With r2SCAN on HSE06 geometries, we obtain for Sc on Si's site in alpha-quartz SiO2 [P3221] (charge +1, spin 1, about C1 symmetry, nucleus: O with 1 Si at 1.67 Å and 1 Sc at 2.18 Å, 2.9 Å from the atom with the most spin) (remark: a lower, rearranged state exists) a nuclear quadrupole coupling constant of ¹⁷O of -11.9 MHz and a N↑ − N↓ in the atom's Voronoi cell of 0.740 electrons.